DFT results

| crystal | symmetry | case | theory | atomic volume [Å³/atom] |
|---|---|---|---|---|
| ZrSiC2 | P6_3mc | -2% (0001) biaxial strain | PBEsol | 13 |